[HSE06 with spin-orbit coupling where it matters, averaged at 300 K, over all directions] CaGa2N2 in Pnnm: ⟨m_h*⟩ (HSE06) = 0.46 mₑ
[PBEsol, with independent particles] hexagonal SnAuPa in P63/mmc, hexagonal, gap: HSE06: thickness giving an optical density (OD) of 3 at a wavelength of 193 nm = 48 nm, real part of the film's complex refractive index at 193 nm = 1.21, optical constant k of the film at 193 nm = 2.28
[r²SCAN] Mg6GaGe2 in P-62m, (20-21) surface: specific surface energy = 0.81 J m-2
[Boltzmann equation in r2SCAN] K2GaAlO4 in Pbca, temperature: 300: average frequency-normalised phonon linewidth at room temperature (Boltzmann transport, r2SCAN) = 5.96 %, wave-like tunneling fraction of the lattice thermal conductivity at room temperature from the Boltzmann transport equation with r2SCAN = 54.36 %
[GGA-PBEsol] cubic Be3Re in Pm-3m, cubic: average volume per atom = 9.5 A^3/atom
[r²SCAN] monoclinic ordered Mg0.5Zn0.5Cl2(001) slab in P21/c, monoclinic: specific surface energy = 0.13 J m-2
[r²SCAN] monoclinic lutetium oxide in C2/m, monoclinic: formation energy = -3.82 eV atom⁻¹ [experiment: Lu2O3 (cubic, Ia-3): formation enthalpy = -1878.2 kJ/mol, or -3.8932 eV/atom (298 K)]
[r²SCAN] rhombohedral silver tantalate(10-11) slab in R-3c, rhombohedral (remark: may be polar): specific surface energy = 1.36 J m-2
[Boltzmann equation in PET-MAD, on a structure that the potential relaxed and DFT didn't] cubic Y2Lu2C3 in I213, cubic, temperature: 300: average phonon thermal conductivity at room temperature from Boltzmann transport with an ML potential = 1.70 W/m·K, largest eigenvalue of the κ_l tensor at room temperature (MLIP + BTE) = 1.70 W/m·K, lowest principal lattice thermal conductivity (LTC) at room temperature from a phonon BTE calculation with a machine learning potential (MLP) = 1.70 W/m·K, ratio of maximum to minimum directional lattice thermal conductivity at room temperature from the Boltzmann transport equation with a machine learning interatomic potential = 1.00, orientation-averaged phonon thermal conductivity at room temperature excluding phonon-isotope scattering (BTE with MLIP force constants) = 1.70 W/m·K, MLIP-predicted mean relative line width of the phonon modes at room temperature from the Peierls-Boltzmann equation = 4.28 %
[r²SCAN] tetragonal Sn3Ba5(102) slab in I4/mcm, tetragonal: electron work function = 2.49 eV
[PBEsol, with the gap widened to HSE06's] tetragonal ordered Mg0.75Hg0.25Te in I-42m, tetragonal, carriers: electrons: ε_∞ (scissor-corrected to the HSE06 gap) = 6.2, static dielectric constant with the band gap corrected to the HSE06 value = 9.8
[r²SCAN] rhombohedral Ti9AlMg2N12 in R3m, rhombohedral: shear modulus μ = 170 GPa, Young's modulus = 417 GPa